Calculated properties

TASK gives a neutral As vacancy (site 5 of 5) in Ga8P3As5 in Cm (32-atom cell) a computed widest gap near the Fermi level of 0.342 eV and a computed gap between filled and empty levels of 0.000 eV.

CHGNet 0.3.0 (machine-learned potential) predicts that the LuS₂Tl(112̄0) surface in R3̄m (7.7 Å thin film) has a surface energy of 0.4 J/m2.

HSE06 gives AgCu₃Hg₂S₈Si₂ in P1 a density of 5.196 g/cm³, a mean distance to the nearest neighbour of 2.246 Å, a lattice constant a of 6.365 Å, a lattice constant b of 6.622 Å, a lattice constant c of 7.676 Å and a mean distance from Cu to its 4 nearest neighbours of 2.342 Å.

optB86b-vdW gives CrB-type tantalum monoboride a density of states within about 0.4 eV of the Fermi level of 0.212 states/eV per atom.

PBEsol gives a Ni-on-Co substitution in CoF₆Pt in R3̄ (1 out of 4) a net spin moment of the cell of 11 μB and a largest spin moment on one atom of 2.588 μB.

HSE06 predicts that the (110) surface of Ti2MoAl in P4/mmm (6.8 Å film) has a computed band gap of 0.0 eV.

HSE06 predicts that the (001) surface of Sc2Zr3Ni2 in C2/m (15.0 Å film) has a density of states within about 0.2 eV of the Fermi level of 0.610 states/eV per atom.

HSE06 predicts that ordered Mg₂In₂.₅Ga₀.₅ in P1̄ has a computed band gap of 0.0 eV.